First-principles data

* B4 Ta1 W3 (Pmm2): DFT (PBEsol) density ρ 15.40 g/cc, decomposition energy (negative if stable) 10 meV per atom, total DOS at the Fermi energy 0.32 per eV per atom
* Hg1 Sb2 (I4122): DFT (r2SCAN) density ρ 7.54 g/cc, decomposition energy (negative if stable) 52 meV per atom, E_coh 1.80 eV atom⁻¹, total DOS at the Fermi energy 0.20 per eV per atom
* yttrium disilicate (P21/m): DFT (r2SCAN) density ρ 4.06 g/cc, decomposition energy (negative if stable) 6 meV per atom, E_coh 6.91 eV atom⁻¹ [experiment: Y2Si2O7 (phase not stated): density = 4.06 g/cm³]
* Ba8Ca8Mo7SeF56 (P1): r2SCAN+U density ρ 4.43 g/cc, decomposition energy (negative if stable) 72 meV per atom